First-principles data

## TiSnS4 [P-3m1], Al substituting for Ti, 12.5% Al
mBEEF results
highest spin moment of any atom: 0.086 μ_B

## Bi2FeAlO6 [R-3]
PBEsol+SOC results
remark: not the ground state
highest spin moment of any atom: 3.961 μ_B
magnitude of the largest atomic orbital magnetic moment: 0.020 μ_B